DFT results

Compound, Symmetry, Functional, Result
CuIn3Ga3Ge2, P-62m, r²SCAN, Ga 4s orbital occupancy per atom 1.3; occupied Ga 4s band centre relative to EF -5.53 eV; Ga 4p orbital occupancy per atom 1.9; occupied Ga 4p band centre relative to EF -4.29 eV; Ge 4s orbital occupancy per atom 1.5; occupied Ge 4s band centre relative to EF -7.96 eV
Sc6SiSe2S3, "C2/m, no. 12", r²SCAN, Sc 3d orbital occupancy per atom 1.9; occupied Sc 3d band centre relative to EF -3.30 eV; Si 3p orbital occupancy per atom 3.4; occupied Si 3p band centre relative to EF -2.37 eV; Se 4p orbital occupancy per atom 4.8; occupied Se 4p band centre relative to EF -4.86 eV
Ga2TeSe2, "Cc, no. 9", r2SCAN+rVV10, Ga 4s orbital occupancy per atom 1.1; normalized first moment of the occupied Ga 4s projected density of states about the VBM -7.20 eV; Ga 4p orbital occupancy per atom 1.8; Te 5s orbital occupancy per atom 1.7; normalized first moment of the occupied Te 5s projected density of states about the VBM -11.01 eV; Te 5p orbital occupancy per atom 4.1
Nb3WIr4, Pmmm, r²SCAN, Nb 4d orbital occupancy per atom 4.2; occupied Nb 4d band centre relative to EF -2.85 eV; W 5d orbital occupancy per atom 4.9; occupied W 5d band centre relative to EF -2.88 eV; Ir 5d orbital occupancy per atom 7.9; occupied Ir 5d band centre relative to EF -3.32 eV